Computed values

HSE06 gives a regular C-C bond with added F in interface model 4 of SiO₂ on the polar faces of 4H-SiC (1.1 Å deep in 4H-SiC, interface 1, Si-face (0001) 4H-SiC/SiO₂) (remark: one site in one model; a metastable level; the passivant doesn't stay bonded at the defect; the defect moves or rebonds away from this site; this method missed its lab check) a position of the +1/0 charge transition level relative to the valence-band maximum of 4H-SiC of 1.60 eV.